Simulation summary

α-cristobalite SiO2(101) slab bearing 4.9 single silanols (≡Si-OH) per square nanometer of surface, band of the rock of CH3 bonded to C (mixed with the C-C stretch of CH3 bonded to C; the 3rd highest in wavenumber of 5 such; 4 modes per cell) at the reacting site after the step O-SiMe3* + [AlMe2(OiPr)]2 → O-Al2Me3(OiPr)2* + SiMe4 (earlier: SiMe3(NMe2) binds at O-H and loses NMe2 as HNMe2), 1.6 nm² cell; r2SCAN+rVV10 (remark: not checked against measurements; the product may have lower forms); I_IR per cell (E ⊥ surface) 6.9 km/mol